HSE06 on r²SCAN geometries gives a Zn atom (neighbours O at 1.88, 2.02 and 2.22 Å; H at 1.60 Å; nearest metal Zn at 2.92 Å; 1.6 Å from the defect) at interstitial H (charge -1; as H on metal; nearest metals Zn at 1.6 Å, Zn at 2.6 Å, Ga at 2.7 Å, Zn at 3.1 Å and In at 3.1 Å) in amorphous InGaZnO4 of low density (5.24 g/cm³) (remark: such values missed their lab check; a learned potential made the glass; usually not the lowest form at this charge) a C_Q (e²qQ/h) of ⁶⁷Zn of 32.5 MHz and an asymmetry η_Q of the quadrupole coupling tensor of 0.68.